Relaxed structures from a DFT study of CHCHCCHCH adsorbed on Al/Cu-terminated η2-CuAl(001) (axes b < c < a)

They can include metastable forms and reference structures, such as a clean host or a free molecule. Learned potentials proposed many of the starting structures, and made any amorphous part.

A slab (Al60C5Cu55H4), relaxed in rev-vdW-DF2 with the first 80 atoms held:
124
Lattice="11.861 0 0 -5.7262 10.3872 0 0 0 27.5" pbc="T T F"
Al 3.222 1.439 6
Cu 5.719 1.651 6.026
Al -0.295 3.516 6
Cu 2.202 3.728 6.026
Al 8.048 5.594 6
Cu -1.315 5.806 6.026
Al 4.531 7.671 6
Cu 7.028 7.883 6.026
Al 1.013 9.749 6
Cu 3.511 9.961 6.026
Al 8.217 1.863 6.053
Al 4.699 3.94 6.053
Al 1.182 6.018 6.053
Al -2.335 8.095 6.053
Al 6.008 10.173 6.053
Cu 1.074 1.818 7.314
Cu 9.417 3.895 7.314
Cu 5.9 5.973 7.314
Cu 2.382 8.05 7.314
Cu -1.135 10.128 7.314
Cu 10.333 1.429 7.399
Cu 6.815 3.507 7.399
Cu 3.298 5.584 7.399
Cu -0.219 7.662 7.399
Cu -3.737 9.739 7.399
Al 5.745 1.694 8.638
Al 2.228 3.772 8.638
Al -1.29 5.849 8.638
Al 7.054 7.926 8.638
Al 3.536 10.004 8.638
Al 2.954 0.985 8.86
Al -0.563 3.063 8.86
Al 7.78 5.14 8.86
Al 4.263 7.217 8.86
Al 0.745 9.295 8.86
Al 0.163 0.276 9.083
Al 8.507 2.353 9.083
Al 4.989 4.431 9.083
Al 1.472 6.508 9.083
Al -2.046 8.586 9.083
Cu 7.436 0.541 10.321
Cu 3.919 2.618 10.321
Cu 0.401 4.696 10.321
Cu -3.116 6.773 10.321
Cu 5.227 8.851 10.321
Cu 4.834 0.152 10.406
Cu 1.317 2.229 10.406
Cu -2.201 4.307 10.406
Cu 6.143 6.384 10.406
Cu 2.625 8.462 10.406
Al 9.552 0.107 11.668
Cu 0.189 0.319 11.694
Al 2.686 0.531 11.72
Al 6.035 2.185 11.668
Cu 8.532 2.397 11.694
Al -0.832 2.608 11.72
Al 2.517 4.262 11.668
Cu 5.015 4.474 11.694
Al 7.512 4.686 11.72
Al -1 6.34 11.668
Cu 1.497 6.551 11.694
Al 3.995 6.763 11.72
Al -4.518 8.417 11.668
Cu -2.02 8.629 11.694
Al 0.477 8.841 11.72
Cu 7.404 0.486 12.982
Cu 3.886 2.564 12.982
Cu 0.369 4.641 12.982
Cu -3.148 6.718 12.982
Cu 5.195 8.796 12.982
Cu 4.802 0.097 13.067
Cu 1.284 2.175 13.067
Cu -2.233 4.252 13.067
Cu 6.111 6.33 13.067
Cu 2.593 8.407 13.067
Al 0.214 0.362 14.305
Al 8.557 2.44 14.305
Al 5.04 4.517 14.305
Al 1.523 6.595 14.305
Al -1.995 8.672 14.305
Al 5.797 1.76 14.538
Al 2.308 3.84 14.475
Al 7.1 7.985 14.514
Al 3.584 10.074 14.538
Al -1.339 5.902 14.563
Al -0.522 3.047 14.736
Al 0.786 9.364 14.728
Al 2.985 1.034 14.814
Al 7.771 5.203 14.767
Al 4.281 7.269 14.779
Cu 0.586 5.048 15.836
Cu -0.292 7.553 15.921
Cu -3.834 9.585 16.014
Cu 10.278 1.267 16.096
Cu 6.771 3.354 16.104
Cu 3.155 5.459 16.091
Cu 7.709 0.961 16.205
Cu 4.188 3.025 16.196
Cu -2.82 7.202 16.249
Cu 5.446 9.225 16.185
Al 9.034 3.119 17.12
Al 5.414 5.124 17.119
Al -1.649 9.277 17.101
Cu -0.391 3.187 17.237
Al 2.036 3.508 17.21
Cu 0.811 9.376 17.23
Al 5.503 1.268 17.318
Cu 7.948 5.297 17.282
Cu 4.255 7.3 17.308
Al 6.811 7.519 17.293
Al 3.232 9.497 17.276
Al 0.464 0.756 17.365
Cu 2.971 1.139 17.37
Al -1.255 5.62 17.529
Al 1.552 6.89 17.503
C 0.87 3.529 18.89
C 0.212 5.979 18.939
C 1.488 1.113 19.045
C 0.717 4.784 19.519
C 1.325 2.372 19.615
H 1.835 0.317 19.715
H 0.056 6.784 19.677
H 1.027 4.824 20.58
H 1.558 2.513 20.685

A slab (Al60C5Cu55H4), relaxed in rev-vdW-DF2 with the first 80 atoms held:
124
Lattice="11.861 0 0 -5.7262 10.3872 0 0 0 27.5" pbc="T T F"
Al 3.222 1.439 6
Cu 5.719 1.651 6.026
Al -0.295 3.516 6
Cu 2.202 3.728 6.026
Al 8.048 5.594 6
Cu -1.315 5.806 6.026
Al 4.531 7.671 6
Cu 7.028 7.883 6.026
Al 1.013 9.749 6
Cu 3.511 9.961 6.026
Al 8.217 1.863 6.053
Al 4.699 3.94 6.053
Al 1.182 6.018 6.053
Al -2.335 8.095 6.053
Al 6.008 10.173 6.053
Cu 1.074 1.818 7.314
Cu 9.417 3.895 7.314
Cu 5.9 5.973 7.314
Cu 2.382 8.05 7.314
Cu -1.135 10.128 7.314
Cu 10.333 1.429 7.399
Cu 6.815 3.507 7.399
Cu 3.298 5.584 7.399
Cu -0.219 7.662 7.399
Cu -3.737 9.739 7.399
Al 5.745 1.694 8.638
Al 2.228 3.772 8.638
Al -1.29 5.849 8.638
Al 7.054 7.926 8.638
Al 3.536 10.004 8.638
Al 2.954 0.985 8.86
Al -0.563 3.063 8.86
Al 7.78 5.14 8.86
Al 4.263 7.217 8.86
Al 0.745 9.295 8.86
Al 0.163 0.276 9.083
Al 8.507 2.353 9.083
Al 4.989 4.431 9.083
Al 1.472 6.508 9.083
Al -2.046 8.586 9.083
Cu 7.436 0.541 10.321
Cu 3.919 2.618 10.321
Cu 0.401 4.696 10.321
Cu -3.116 6.773 10.321
Cu 5.227 8.851 10.321
Cu 4.834 0.152 10.406
Cu 1.317 2.229 10.406
Cu -2.201 4.307 10.406
Cu 6.143 6.384 10.406
Cu 2.625 8.462 10.406
Al 9.552 0.107 11.668
Cu 0.189 0.319 11.694
Al 2.686 0.531 11.72
Al 6.035 2.185 11.668
Cu 8.532 2.397 11.694
Al -0.832 2.608 11.72
Al 2.517 4.262 11.668
Cu 5.015 4.474 11.694
Al 7.512 4.686 11.72
Al -1 6.34 11.668
Cu 1.497 6.551 11.694
Al 3.995 6.763 11.72
Al -4.518 8.417 11.668
Cu -2.02 8.629 11.694
Al 0.477 8.841 11.72
Cu 7.404 0.486 12.982
Cu 3.886 2.564 12.982
Cu 0.369 4.641 12.982
Cu -3.148 6.718 12.982
Cu 5.195 8.796 12.982
Cu 4.802 0.097 13.067
Cu 1.284 2.175 13.067
Cu -2.233 4.252 13.067
Cu 6.111 6.33 13.067
Cu 2.593 8.407 13.067
Al 0.214 0.362 14.305
Al 8.557 2.44 14.305
Al 5.04 4.517 14.305
Al 1.523 6.595 14.305
Al -1.995 8.672 14.305
Al 5.783 1.768 14.526
Al 2.267 3.844 14.535
Al -1.24 5.947 14.506
Al 7.121 7.943 14.534
Al 3.524 10.045 14.54
Al 7.842 5.151 14.739
Al 2.962 1.028 14.768
Al -0.517 3.172 14.801
Al 4.288 7.222 14.788
Al 0.731 9.356 14.752
Cu 10.246 1.344 15.852
Cu 5.432 9.175 15.875
Cu 6.753 3.33 16.089
Cu 3.208 5.44 16.104
Cu -0.271 7.513 16.084
Cu -3.877 9.583 16.096
Cu 7.706 0.96 16.154
Cu 4.136 3.022 16.18
Cu 0.65 5.114 16.221
Cu -2.859 7.211 16.189
Al 5.424 5.13 17.086
Al 1.953 7.275 17.147
Al -1.619 9.283 17.11
Cu 7.853 5.266 17.233
Al -1.588 5.372 17.212
Al 0.31 0.732 17.343
Cu 2.953 1.079 17.286
Al 5.495 1.29 17.283
Al 1.913 3.277 17.278
Cu 0.891 9.464 17.262
Cu -0.527 3.117 17.362
Cu 4.378 7.395 17.389
Al 6.856 7.59 17.408
Al 3.484 9.805 17.447
Al 8.827 2.874 17.452
C 10.593 0.03 18.818
C 5.597 7.999 18.965
C 9.913 2.48 19.074
C 10.554 1.316 19.489
C 5.491 9.309 19.462
H 5.874 7.256 19.729
H 9.973 3.296 19.809
H 11.11 1.359 20.444
H 5.916 9.499 20.466

A slab (Al60C5Cu55H4), relaxed in rev-vdW-DF2 with the first 80 atoms held:
124
Lattice="11.861 0 0 -5.7262 10.3872 0 0 0 27.5" pbc="T T F"
Al 3.222 1.439 6
Cu 5.719 1.651 6.026
Al -0.295 3.516 6
Cu 2.202 3.728 6.026
Al 8.048 5.594 6
Cu -1.315 5.806 6.026
Al 4.531 7.671 6
Cu 7.028 7.883 6.026
Al 1.013 9.749 6
Cu 3.511 9.961 6.026
Al 8.217 1.863 6.053
Al 4.699 3.94 6.053
Al 1.182 6.018 6.053
Al -2.335 8.095 6.053
Al 6.008 10.173 6.053
Cu 1.074 1.818 7.314
Cu 9.417 3.895 7.314
Cu 5.9 5.973 7.314
Cu 2.382 8.05 7.314
Cu -1.135 10.128 7.314
Cu 10.333 1.429 7.399
Cu 6.815 3.507 7.399
Cu 3.298 5.584 7.399
Cu -0.219 7.662 7.399
Cu -3.737 9.739 7.399
Al 5.745 1.694 8.638
Al 2.228 3.772 8.638
Al -1.29 5.849 8.638
Al 7.054 7.926 8.638
Al 3.536 10.004 8.638
Al 2.954 0.985 8.86
Al -0.563 3.063 8.86
Al 7.78 5.14 8.86
Al 4.263 7.217 8.86
Al 0.745 9.295 8.86
Al 0.163 0.276 9.083
Al 8.507 2.353 9.083
Al 4.989 4.431 9.083
Al 1.472 6.508 9.083
Al -2.046 8.586 9.083
Cu 7.436 0.541 10.321
Cu 3.919 2.618 10.321
Cu 0.401 4.696 10.321
Cu -3.116 6.773 10.321
Cu 5.227 8.851 10.321
Cu 4.834 0.152 10.406
Cu 1.317 2.229 10.406
Cu -2.201 4.307 10.406
Cu 6.143 6.384 10.406
Cu 2.625 8.462 10.406
Al 9.552 0.107 11.668
Cu 0.189 0.319 11.694
Al 2.686 0.531 11.72
Al 6.035 2.185 11.668
Cu 8.532 2.397 11.694
Al -0.832 2.608 11.72
Al 2.517 4.262 11.668
Cu 5.015 4.474 11.694
Al 7.512 4.686 11.72
Al -1 6.34 11.668
Cu 1.497 6.551 11.694
Al 3.995 6.763 11.72
Al -4.518 8.417 11.668
Cu -2.02 8.629 11.694
Al 0.477 8.841 11.72
Cu 7.404 0.486 12.982
Cu 3.886 2.564 12.982
Cu 0.369 4.641 12.982
Cu -3.148 6.718 12.982
Cu 5.195 8.796 12.982
Cu 4.802 0.097 13.067
Cu 1.284 2.175 13.067
Cu -2.233 4.252 13.067
Cu 6.111 6.33 13.067
Cu 2.593 8.407 13.067
Al 0.214 0.362 14.305
Al 8.557 2.44 14.305
Al 5.04 4.517 14.305
Al 1.523 6.595 14.305
Al -1.995 8.672 14.305
Al 2.265 3.84 14.527
Al 7.104 7.988 14.521
Al 3.596 10.075 14.5
Al 5.764 1.747 14.552
Al -1.27 5.861 14.603
Al 2.942 1.024 14.705
Al -0.519 3.078 14.736
Al 7.771 5.185 14.737
Al 4.285 7.275 14.751
Al 0.772 9.372 14.829
Cu 3.246 5.438 16.048
Cu -0.284 7.549 16.001
Cu 7.684 0.928 16.096
Cu 10.246 1.275 16.085
Cu 6.751 3.328 16.083
Cu -2.824 7.187 16.138
Cu 5.52 9.257 16.143
Cu -3.797 9.569 16.077
Cu 4.178 3.061 16.169
Cu 0.654 5.14 16.175
Al 0.603 0.988 17.09
Al 8.979 3.118 17.122
Al 5.434 5.121 17.126
Al 1.913 7.164 17.117
Cu 3.058 1.102 17.173
Cu -0.458 3.227 17.218
Cu 7.89 5.29 17.215
Al 2.009 3.374 17.3
Cu 4.392 7.349 17.257
Al 6.881 7.537 17.311
Al 3.381 9.603 17.262
Al 5.465 1.356 17.394
Al -1.717 9.187 17.405
Cu 0.937 9.38 17.466
Al -1.443 5.6 17.597
C 6.365 0.541 18.943
C -0.658 8.759 19.057
H 7.212 1.059 19.413
C -1.135 6.28 19.412
C 0.261 9.721 19.572
C -0.761 7.524 19.82
H -1.168 5.526 20.212
H 0.805 9.43 20.487
H -0.463 7.65 20.876
